1. tetragonal ordered ZrSn0.5Ge0.5O4 (space group I-42m, no. 121): GGA-PBE θ_D from elastic constants 468.5 K
2. TiHfCN (space group P4/mmm): GGA-PBEsol θ_D from elastic constants 680.5 K
3. Si5C3Sn2 (space group Cm): PET-OMat-S (machine-learned potential) θ_D from elastic constants 428.8 K
4. orthorhombic ordered Sc0.5In0.5N (space group Pmmn, no. 59): DFT-LDA θ_D from elastic constants 619.4 K
5. tetragonal intermetallic CoCuAl (space group I4mm, no. 107): GGA-PBEsol θ_D from elastic constants 494.5 K
6. cubic ordered Sc0.75In0.25N (space group Pm-3m, no. 221): DFT-LDA θ_D from elastic constants 757.5 K
7. Sn2SiGeO8 (space group Pmmm): SevenNet-0 (machine-learned potential) θ_D from elastic constants 619.7 K
8. orthorhombic SnGe4Si (space group Imm2, no. 44): PET-OMat-S (machine-learned potential) θ_D from elastic constants 312.1 K
9. monoclinic ordered Ge0.25Si0.75 (space group C2/m, no. 12): DFT-LDA θ_D from elastic constants 538.1 K